Simulation summary

Formula; System; Theory; Remark; Result
α-cristobalite SiO2(101) with 4.9 single silanols per nm²; "O atom (in Cl3H2HfO3Zr; bonded to Hf and Zr) of the adsorbed product of the step Zr-O-H* + HfCl4 → Zr-O-HfCl3* + HCl (earlier: ZrCl4 binds at O-H and loses Cl as HCl, then H2O replaces the grafted group's Cl with OH, releasing HCl (three times)), coverage 0.61 per nm²"; PBEsol ΔSCF on r2SCAN+rVV10 geometries; "its lab check passed, but had no case like this; the product may have lower forms"; "O 1s XPS binding energy referred to the vacuum level of the surface before adsorption and calibrated to a single measured peak 536.52 eV; binding energy offset of the oxygen 1s photoemission peak from the substrate's own peak -1.42 eV"
unsupported (-111) nanosheet comprising 2 cationic layers of m-HfO2 (P21/c); 4 H2O(ads) per side per cell, cell area 44 Å²; LDA on r2SCAN+rVV10 geometries; the same calculation in r2SCAN+rVV10 missed its lab check; "surface formation energy (mean of both faces, relative to the crystal and free H2O at 0 K) -0.83 J m-2; average adsorption energy E_ads per H2O molecule, referenced to the clean slab (negative if favourable) -1.494 eV"